Simulation summary

When the band of the C-H stretch of CH bonded to two C and Pt (the higher in wavenumber of 2 such; 3 modes per cell) at the reacting site after the step Pt(MeCp)Me3 → Pt(MeCp)Me2* + Me* on Ru(0001) with a (2×2) O adlayer at quarter-monolayer coverage in hcp hollows (cell area 1.0 nm²) is calculated with PBEsol (remark: the product may have lower forms), the mean length of the bonds involved in the stretch is 1.091 angstrom. When Cu on Hf's site in HfSiO4 (space group I41/amd) (with the pure elements as reservoirs) is calculated with rev-vdW-DF2 with HSE06 band edges (remark: not checked against measurements), the formation energy for E_F in the middle of the band gap is 9.82 eV and the energetically most favorable charge state, Fermi level halfway between VBM and CBM is -2 e. When an O atom (bonded to 3 Ga at 1.88 to 1.94 Å) in amorphous In-Ga oxide (In:Ga = 1:5) (defect-free, quenched sample 7) is calculated with LAK on r²SCAN geometries (remark: such values missed their lab check; a learned potential made the glass), the ¹⁷O NMR quadrupolar coupling parameter C_Q is 4.59 MHz. We ran HSE06 on a substitutional Se impurity at the O site (SeO) in monoclinic Ga₂O₃ (charge +1, spin 1/2, on the O site with 3 Ga at a mean 1.91 Å, about C1 symmetry, nucleus: O with 3 Ga at 1.85 to 1.93 Å, 3.26 Å from the atom with the most spin) (remark: this charge is never the stable one) and found that its oxygen-17 hyperfine interaction tensor eigenvalue closest to zero is -10.6 MHz, its ¹⁷O principal hyperfine coupling constant (middle by magnitude) is -10.9 MHz, its ¹⁷O A-tensor eigenvalue of largest magnitude is -26.8 MHz and its core correction A_1c to the ¹⁷O Fermi-contact hyperfine coupling is 4.12 MHz. We ran PBEsol on HSE06 geometries on Cl on O's site next to F on O's site in monoclinic ZrO2 (space group P21/c) (charge -1, spin 1/2, on the O site with 3 Zr at a mean 2.09 Å and the O site with 3 Zr at a mean 2.09 Å, about C1 symmetry, nucleus: Zr with 7 O at 2.06 to 2.26 Å, 3.19 Å from the atom with the most spin) (remark: not checked against measurements; this charge is never the stable one) and found that its ⁹¹Zr quadrupole coupling constant C_Q is -11.5 MHz. When an unsupported ultrathin film of rutile-phase TiO₂ (P42/mnm) consisting of 6 cation planes parallel to (110) (2 × 1 lateral supercell, no passivation, Mg_Ti ×1 and V_O ×1 per 38 Å² cell, dopants in the mid-slab layers) is calculated with one-shot HSE06 on r²SCAN+rVV10 orbitals and geometries (remark: not checked against measurements), the solution energy (taking up rock-salt MgO and giving off rutile TiO2) is 1.384 eV per Mg. We ran r²SCAN+rVV10 on rescaled r²SCAN geometries on the bound Br–vacancy pair, with the vacancy on the Ti site, in AlTi (space group P4/mmm) (remark: not checked against measurements; run without spin, though r2SCAN would give the crystal moments) and found that its common logarithm of the vacancy content per matrix atom that puts half of the Br in Br–vacancy complexes at 100 °C is -52.1, its common logarithm of the vacancy content per matrix atom that puts half of the Br in Br–vacancy complexes at 400 °C is -29.3 and its common logarithm of the vacancy content per matrix atom that puts half of the Br in Br–vacancy complexes at 800 °C is -18.7. We ran optB88-vdW on rev-vdW-DF2 geometries on an ordered monolayer of the carboxylic acid C3H6O2 (R-COOH → RCOO* + ½ H2, R = ethyl) on bare Ta(110) (4.35 molecules per nm², 1 per cell) (remark: not checked against measurements; a carboxylate has bent over, and binds through its carbon too) and found that its SAM formation energy per molecule vs the unfunctionalized surface and gas-phase precursor (negative if exothermic) is -3.47 eV. We ran r²SCAN on a Ga atom (with a share of the trapped electrons; neighbours O at 1.88, 1.90 and 1.91 Å; nearest metal Ga at 2.55 Å; 1.47 Å from the defect) at an O vacancy (charge 0; the missing O was bonded to 2 Ga and 1 Zn; nearest metals Ga at 1.5 Å, Ga at 1.5 Å, Zn at 2.1 Å, Zn at 3.0 Å and Zn at 3.4 Å) in amorphous Ga-Zn oxide (Ga:Zn = 1:5) (remark: such values missed their lab check; a learned potential made the glass) and found that its C_Q (e²qQ/h) of ⁷¹Ga is -13.6 MHz and its asymmetry parameter η of the electric field gradient tensor is 0.78. We ran r²SCAN+rVV10//rev-vdW-DF2 on Si₂H₆ on Si-terminated Mo₃Si(110) with 5.9 I atoms per nm² preadsorbed (surface cell area 1.35 nm²) (remark: the same calculation in rev-vdW-DF2 missed its lab check on clean surfaces; it may split as it lands) and found that its surface binding energy of the adsorbate, E_b (negative if bound) is -0.28 eV. We ran transition-state theory with Eckart tunneling on ωB97M-V//ωB97X-D3(BJ) on the gas-phase protolysis Ru(CH3)Cp(CO)2 + HI → Ru(CH3)I(CO)2 + CpH (remark: this method missed its lab check on rates) and found that its log10 k at 100 °C (high-pressure limit, k in cm³ molecule⁻¹ s⁻¹) is -29.6, its log10 k at 200 °C (high-pressure limit, k in cm³ molecule⁻¹ s⁻¹) is -26.3, its log10 k at 300 °C (high-pressure limit, k in cm³ molecule⁻¹ s⁻¹) is -24.1 and its log10 k at 400 °C (high-pressure limit, k in cm³ molecule⁻¹ s⁻¹) is -22.5. When acid hydrolysis of the Si–O bond in the SiO₂ cluster model Si(OH)F₂-OSiH₃ by aqueous H₃O⁺ (no added explicit waters, c(etchant) = 1 mol dm⁻³, via an associative pathway) is calculated with DLPNO-CCSD(T)/CBS//B3LYP-D4 plus ωB97M-V/SMD solvation (remark: this method missed its lab check; with so few waters the barrier may be far off), the Δ‡G at 25 °C (greatest increase from the reactants or any preceding local minimum) is 99.2 kJ mol⁻¹ and the log10 of the per-bond transition state theory rate in s⁻¹ at 25 °C in 1 M etchant is -4.6. We ran LAK on r²SCAN geometries on MgZnO2 (Pmc21) with Si on 12.5% of the Zn sites (2.6×10²¹ cm⁻³) (ordered alloy, periodic array of neutral dopants, at the undoped r2SCAN lattice, site symmetry m, no spin-orbit coupling) (remark: not checked against measurements; the host is distorted throughout the cell) and found that its conduction electron group velocity as a fraction of the undoped band's at the filling level for one electron per dopant atom, corrected for folding by the dopant superlattice is 0.78, its Bloch spectral weight of the unfolded CB where E_F would lie if each dopant donated one electron is 63 %, its Si-derived fraction of the conduction band (CB) at the nominal Fermi level for one electron per impurity is 2.7 % and its percentage contribution of the replaced atom to the undoped conduction band, at the level it would fill to if each dopant gave one electron is 4.0 %. We ran BEEF-vdW on rev-vdW-DF2 geometries on an ordered monolayer of the carboxylic acid C19H38O2 (R-COOH → RCOO* + H*, R = octadecyl, H* on a surface anion) on bare α-Al2O3(1-102) (2.74 molecules per nm², 2 per cell) (remark: this kind of calculation missed its lab check; such changes were mostly too negative) and found that its work function change upon coating (vacuum level shift, no band bending) is -1.01 eV. When Ta migration by the vacancy mechanism in IrAl (space group Pm-3m) (on Al's site, paired with a vacancy of Al) is calculated with r²SCAN (remark: not checked against measurements; the ideal crystal is unstable in this method; may not be converged with the cell's size), the impurity–vacancy binding energy (positive if attractive) is 0.43 eV. When interstitial C next to interstitial F in diamond cubic Si (space group Fd-3m) (net spin 1 μB at charge 0 and 0 μB at charge -1) is calculated with HSE06 (remark: such values missed their lab check), the structural relaxation energy of the q = 0 state from the atomic positions of the q = -1 state is 0.10 eV, the Huang-Rhys parameter for charge state 0, from the relaxed geometry of charge state -1 is 3.0, the ħω_eff, charge state q = 0, along the 0/-1 configuration coordinate is 35 meV, the structural relaxation energy of the q = -1 state from the atomic positions of the q = 0 state is 0.11 eV, the Huang-Rhys parameter for charge state -1, from the relaxed geometry of charge state 0 is 2.9 and the ħω_eff, charge state q = -1, along the 0/-1 configuration coordinate is 37 meV. When vacancy-assisted K migration in TaN (space group P6̄m2) (occupying the Ta lattice site, associated with a missing Ta atom) is calculated with r²SCAN (remark: not checked against measurements; a structure wasn't relaxed in its final electronic state), the impurity–vacancy binding energy (positive if attractive) is 1.05 eV. We ran r²SCAN+rVV10 on a substrate-free HfO₂ film 6 cation layers thick, cut parallel to the (001) plane of the antipolar Pbca crystal (indices based on a 10.0 × 5.2 × 5.0 Å cell, adsorbate-free, 1 Ti on the Hf sublattice per 52 Å² cell, dopants at surface cation sites) (remark: not checked against measurements) and found that its avg. effective CN of Ti is 4.3, its avg. bond length (Ti) is 1.882 angstrom, its average q_Bader(Ti) is 2.26 e and its average bond vector change in regions remote from the dopants is 0.01 angstrom. When N on C's site next to a vacancy of C in 4H-SiC (space group P63mc) (on the hexagonal site of C and the quasi-cubic site of C, net spin 0 μB at charge +3 and 1 μB at charge +2, in a metastable form at charge +2) is calculated with DD-r²SCAN + one-dimensional multiphonon theory with HSE06 coupling (remark: the pair isn't bound at some charges; from an extrapolated curve; other routes probably dominate; such values missed their lab check badly, and real capture can be far faster), the electron trapping cross-section at 300 K, direct multiphonon mechanism, trap charge +3 before capture is 1.4e-23 cm². When the reaction AlCl3* → AlCl2* + Cl* on Al-terminated RuAl(100) precovered with 2.5 Me-amd per nm² (1.61 nm² cell, Me-amd: N,N'-dimethylacetamidinate) is calculated with RPBE//rev-vdW-DF2 (remark: the barrier may be too high, as the path starts above the reactants' lowest state; the saddle has no imaginary mode on a rigid slab; the clean surface's cell may differ in width; the clean surface's value is doubtful), the ΔΔE_TS (covered − clean, each vs. gas phase) is 1.28 eV. When one triplet O2 molecule in amorphous SiOₓ with x = 1.75 (modelled as Si40O70) (at one cell's bottleneck, in a ring of 7 Si and 6 O atoms, centred 2.16 Å from the nearest atom of the undisturbed glass, closest contact O to O 2.48 Å) is calculated with r²SCAN on r²SCAN+rVV10 geometries (remark: not checked against measurements; the glass is a bond-switching model; the search can miss sites where the gas takes an electron or reacts), the percolation barrier for permeation through the glass, measured from the free gas is 1.03 eV and the migration barrier from the lowest-energy site to the highest saddle point on the most favorable path through the glass is 1.16 eV. We ran r²SCAN+rVV10 on Li-Si codoped zincblende GaN with 8.33% and 16.7% of the cations replaced, respectively (0 GPa, Ga₃₆Si₈Li₄N₄₈ quasirandom supercell, single configuration) and found that its Ga effective coordination number is 3.9, its average bond length l_av of Ga is 1.935 angstrom, its Li effective coordination number is 3.8, its average bond length l_av of Li is 1.993 angstrom, its Si effective coordination number is 3.9 and its average bond length l_av of Si is 1.765 angstrom. When an In atom (bonded to 6 O at 2.16 to 2.31 Å) in amorphous ternary oxide containing indium and zinc in a mole ratio of 1 to 5 (pristine, quenched model 3) is calculated with r²SCAN with semicore states (remark: such values missed their lab check, which had only other elements; a learned potential made the glass), the ¹¹⁵In C_Q is 187 MHz. We ran RPBE//rev-vdW-DF2 on the reaction H2* → 2 H* on Rh(111) precovered with 4.0 CHC per nm² (1.01 nm² cell) (remark: the surface itself rearranges; the top lies below the separated reactants or products) and found that its activation barrier for the back reaction starting from separately adsorbed products is 0.79 eV, its transition-state energy relative to the gas-phase reactant is -0.03 eV and its ΔΔE_TS (covered − clean, each vs. gas phase) is 0.16 eV.